| formula | case | theory | remark | result |
|---|---|---|---|---|
| gas-phase dissociative ionization e⁻ + InMe2(OiPr) → InMe2⁺ + OiPr + 2 e⁻ | - | PBE0-D3(BJ)//ωB97X-D3(BJ) | not checked against measurements | minimum energy thermochemically required for the reaction at 0 K 9.07 eV |
| glassy InGaZnO4 | In atom (bonded to 5 O; to 6 O without the defect; 2.43 Å from the defect) at an O vacancy holding one H (charge +1; as H on metal; the missing O was bonded to 3 In and 1 Zn; nearest metals Zn at 1.9 Å, In at 2.0 Å, In at 2.4 Å, In at 2.4 Å and Ga at 3.5 Å) | LAK on r2SCAN geometries | such values missed their lab check, which had only other elements; a learned potential made the glass | ¹¹⁵In NQCC (C_Q) -194 MHz |
| bare (-111) surface of monoclinic ZrO2 | surface O atom (bonded to O and 3 Zr; 2.5 Å below the adsorbate-free surface's top heavy atom; O-O 1.48 Å, O-Zr 2.21 to 2.28 Å) beside reacted F2 (split into 2 × F (on Zr)), at a coverage of 0.75/nm² | HSE06 ΔSCF on r2SCAN+rVV10 geometries | its lab check passed, but had no case like this; other products may be lower; less sure, as electrons probably drifted into a level that the hole pulls down | O 1s binding energy (referenced to the vacuum level of the adsorbate-free surface, calibrated to one measured line) 537.80 eV; ΔBE(O 1s) vs. the substrate peak 2.62 eV |
| clean (010) face of orthorhombic NiSi (Pnma, shortest axis b) | F atom (bonded to Si of the surface) of reacted WF6 (split into F5W (on Si) and F (on Si)), at a coverage of 0.89/nm² | PBEsol ΔSCF on r2SCAN+rVV10 geometries | not checked against measurements; the thin slab distorts; the surface is metastable, as it has a lower form; other products may be lower | F 1s BE shift (after adding the work function of the surface without adsorbates, reference: F attached to W in WF6 vapor) -3.60 eV |